Compound  System  Theory  Remark  Surface segregation energy from a substitutional site in bulk Ru, solute at its most stable site on either fracture surface (negative if bound) [eV]
Ar solute at the (10-11)[1-210] symmetrical tilt grain boundary in hcp Ru  1 solute atom per 0.66 nm²  r²SCAN  not checked against measurements  -9.07